HSE06 predicts that intermetallic ScCdPd4 [F-43m] has a computed band gap of 0.00 eV. r2SCAN+D3(BJ)-ATM gives calcium cadmium tin phosphide (CaCdSn2P4) [I-4] a hole mass (harmonic mean over directions) of 0.331 m_e. HSE06 gives SnSiO4 [I-4] (at 2.5 GPa) a volume of 16.6 Å³/atom. r2SCAN+rVV10 predicts that Mn2C [Pnnm] has a volume of 10.4 Å³/atom. LDA predicts that L12 Pt3Pb [Pm-3m] has a density of states within about 0.2 eV of the Fermi level of 0.304 states/eV per atom and a mean Fermi velocity of 2.902 10⁵ m/s. PBEsol gives LiYSn2 [I4/mmm] a lowest optical phonon at the zone centre (negative if imaginary) of 97.61 cm⁻¹, a resistivity from phonons at 300 K (in the basal plane) of 28.14 μΩ cm, a resistivity from phonons at 300 K (along c) of 33.99 μΩ cm, an electron-phonon coupling constant λ of 0.459 and an electrons' mean free path at 300 K of 7.328 nm. r2SCAN gives LaNi2P2 [I4/mmm] a resistivity times mean free path, ρλ (along c) of 12.90 10⁻¹⁶ Ω m². PBEsol gives cadmium mercury sulfide (Cd5HgS6) [P3m1] a volume of 24.8 Å³/atom. vdW-DF-cx predicts that Ba2Sr2SbBr5 [Immm] has a volume of 38.0 Å³/atom. rVV10 predicts that GeSbS3 [R3m] has a volume of 22.7 Å³/atom. HSE06 predicts that Ga3N2P [P31m] has a computed band gap of 1.12 eV. PET-MAD-S 1.6 (machine-learned potential) predicts that intermetallic Ta10MoW [C2/m] (biaxial ε_∥ = -0.75%, (001) plane) has a volume of 17.6 Å³/atom. rVV10 gives Sb4Se3 [Pnma] (remark: without LO-TO splitting) a top optical phonon of 194 cm-1. optPBE-vdW gives platinum germanide (Pt2Ge) [P63/mmc] an energy of formation of -0.18 eV/atom. optB88-vdW predicts that intermetallic Ni2AuZn3 [P4/mmm] has a volume of 13.5 Å³/atom. PBEsol+DMFT gives Co2Fe3 [C2/m] (+1.2% biaxial strain in the (001) plane) a largest lasting moment of a d shell in the paramagnet of 2.155 μB and a largest instantaneous moment of a d shell of 2.550 μB. r2SCAN gives cadmium beryllium zinc sulfide (CdBeZn2S4) [R3m] an energy of formation of -0.94 eV/atom. PBEsol predicts that strontium lead hafnium sulfide (SrPbHf2S6) [Imm2] has a highest zone-centre vibration of the computed cell of 426.9 cm⁻¹. HSE06 gives niobium tungsten iridium oxide (NbWIrO9) [P3m1] an energy of formation of -1.46 eV/atom. HSE06 gives palladium tin germanide (Pd8SnGe) [C2/m] a density of states within about 0.4 eV of the Fermi level of 0.304 states/eV per atom and a highest zone-centre vibration of the computed cell of 249.9 cm⁻¹. Stillinger-Weber (force field) gives Cd6S3Se2Te [R3m] a volume of 27.1 Å³/atom. Experimentally, unstrained ZnSe (F-43m) has an electronic permittivity of 6.2 and a refractive index of 2.44 (in the infrared). SOGGA predicts that zinc-blende ZnSe [F-43m] (+1.5% uniaxial strain along [001]) (remark: doubtful) has a mean electronic relative permittivity of 7.441 and a long-wavelength refractive index (mean over directions) of 2.728. PBEsol+DMFT predicts that lanthanum gallium iron oxide (La6GaFeO2) [Fm-3m] (remark: not the ground state) has a computed band gap of 0.00 eV. PBEsol gives gamma-TiAl (under uniaxial strain of -3% in the [001] direction, other dimensions fixed) (remark: without LO-TO splitting) a top optical phonon of 338 cm-1.